Simulation summary

scandium thiophosphate (ScPS4) (P-1), (010) surface, terminated by S over S and P, from the bulk band edges; r2SCAN+rVV10; IP 6.77 eV